First-principles data

Q: What does transition-state theory on optB88-vdW//r2SCAN+rVV10 give for the reaction OctSH → C8H17S* + H* (by S-H scission, opening one of the surface's Si-N bonds; OctSH = 1-octanethiol) on amorphous Si<sub>3</sub>N<sub>4</sub> with 4.3 NH<sub>2</sub> and 4.3 NH per 100 Å² of surface (2.33 nm² cell, gas at 10 Pa) (remark: r2SCAN+rVV10 missed its lab check on sticking probabilities; its edge-sharing tetrahedra may be unusually reactive; one patch of a glass that a learned potential made; the slab has a lower form; with estimated vibrations)?
A: The log10 of the rate constant of the reaction from the adsorbed state in s⁻¹ (250 °C) is 1.8.

Q: What does transition-state theory on ωB97M-V//r2SCAN+rVV10 give for the reaction [CH3O3S]* + HfCp(NMe2)3 → NMe2* + [CH3O3S]Hf(C5H5)(NMe2)2* (HfCp(NMe2)3 = (cyclopentadienyl)tris(dimethylamido)hafnium) at a full inhibitor layer of methanesulfonic acid (bound by MeSO3H + OH* → CH3SO3* + H2O; 4.2 per nm²), less one molecule per cell, on amorphous HfO2 with 6.7 OH per nm² (1.19 nm² cell, gas at 10 Pa) (remark: not checked against measurements; from a constrained structure, not a true saddle; one patch of a glass that a learned potential made; the reference layer relaxed to a lower form; with estimated vibrations)?
A: The log10 of the rate constant of the reaction from the adsorbed state in s⁻¹ (250 °C) is -8.4.